First-principles data

1. HCl_ads → Cl_ads + H_ads on Mo5Si3(110), Si-terminated: rev-vdW-DF2 Cl-H distance in the transition state (breaking bond) 1.41 Å, magnitude of the transition state's imaginary frequency (rigid slab) 74 cm-1, net Bader charge on the adsorbate in the transition state -0.23 e, zero-point correction to the forward barrier -0.05 eV
2. splitting of chemisorbed HCl into chlorine and hydrogen adatoms on Ir(111) pre-covered by chlorine at 6.8 atoms/nm², A = 1.03 nm²: rev-vdW-DF2 Cl-H distance in the transition state (breaking bond) 1.43 Å, magnitude of the transition state's imaginary frequency (rigid slab) 291 cm-1, net Bader charge on the adsorbate in the transition state -0.01 e, zero-point correction to the forward barrier -0.08 eV
3. reaction HCl* → Cl* + H* on Si-terminated TiSi(210) (axes b < c < a): rev-vdW-DF2 (remark: the saddle is mainly another motion than the bond's breaking) Cl-H distance in the transition state (breaking bond) 1.31 Å, magnitude of the transition state's imaginary frequency (rigid slab) 160 cm-1, net Bader charge on the adsorbate in the transition state -0.03 e, zero-point correction to the forward barrier -0.03 eV